GeSc2STe3 in R3m, -1% biaxial strain in the (0001) plane by r2SCAN -> DOS near EF (about ±0.2 eV) 0.239 states/eV per atom
Nb-Ga compound Nb2Ga in P-62m, no. 189 by HSE06 -> DOS near EF (about ±0.2 eV) 0.424 states/eV per atom
Nb-Ag compound Nb2Ag in Fmmm, no. 69, on the lattice of Nb2Cu by PBEsol -> DOS near EF (about ±0.2 eV) 0.607 states/eV per atom, average vF 5.225 10⁵ m/s
CaCoF6 in R-3m by WC -> DOS near EF (about ±0.2 eV) 0.645 states/eV per atom, spin polarisation near the Fermi level -99.92 %, maximum local spin moment 0.726 μB
BaSrSb2As2 in Pm by PBEsol+SOC (remark: doubtful) -> DOS near EF (about ±0.2 eV) 0.299 states/eV per atom
Zr2Ti2GeSi in P4mm, +1% biaxial strain in the (001) plane by HISS -> DOS near EF (about ±0.2 eV) 0.567 states/eV per atom, energy relative to the unstrained structure 2.249 meV per atom, mean in-plane stress σ∥ (positive = tensile) 2.490 GPa
MgCu2Cd in Fm-3m, on the lattice of MgCu2In by LDA -> DOS near EF (about ±0.2 eV) 0.263 states/eV per atom, average vF 12.66 10⁵ m/s
niobium zirconium carbide NbZr3C4 in Pmmm, no. 47, on the lattice of NbTi3C4 by vdW-DF2 -> DOS near EF (about ±0.2 eV) 0.224 states/eV per atom
In4PNSb2 in R3m, no. 160 by PBEsol -> DOS near EF (about ±0.2 eV) 0.196 states/eV per atom
Ti-Ir-Co-Al compound TiIrCoAl in F-43m, no. 216, at 16 GPa by MS-PBEl -> DOS near EF (about ±0.2 eV) 0.258 states/eV per atom, average vF 4.650 10⁵ m/s, spin polarisation near the Fermi level 100 %, maximum local spin moment 1.160 μB
A15 GaV3 by AM05 -> DOS near EF (about ±0.2 eV) 1.822 states/eV per atom
calcium platinum nitride Ca2PtN2 in I4/mmm, no. 139 by HSE06 -> DOS near EF (about ±0.2 eV) 0.573 states/eV per atom
Ti-Ta-W compound TiTa2W3 in P2/m, no. 10 by LDA (VWN) -> DOS near EF (about ±0.2 eV) 1.000 states/eV per atom
Zr2CSi in P63/mmc, no. 194 by PBEsol -> DOS near EF (about ±0.2 eV) 0.348 states/eV per atom
Au-Al compound Au5Al3 in Cmmm, no. 65 by WC -> DOS near EF (about ±0.2 eV) 0.236 states/eV per atom
Zn-Ni-In compound ZnNi2In in P63/mmc, no. 194 by LDA -> DOS near EF (about ±0.2 eV) 0.562 states/eV per atom